Calculated properties

1. amorphous SiO2 film surface with an areal OH density of 4.1/nm², reaction O-H* + Ru(EtCp)2 → O-Ru(EtCp)* + EtCpH (Ru(EtCp)2 = bis(ethylcyclopentadienyl)ruthenium) at a full inhibitor layer of trimethoxy(propyl)silane (bound by Si(nPr)(OMe)3 + H* → SiC5H13O2* + CH4O; 2.8 per nm²), less one molecule per cell,, 1.45 nm² surface unit cell: r²SCAN+rVV10 (remark: one patch of a glass that a learned potential made; the slab has a lower form) Bader charge on the reacting O atom in the transition state -1.45 e, Bader charge on the reacting H atom in the transition state 0.43 e, Bader charge on the reacting Ru atom in the transition state 0.81 e, Bader charge on the reacting C atom in the transition state -0.19 e